Calculated properties

compound	symmetry	method	remark	calculated band gap [eV]
TaBr₅	No. 62	r2SCAN+rVV10//rev-vdW-DF2	on a k-mesh that can miss the band edges	2.19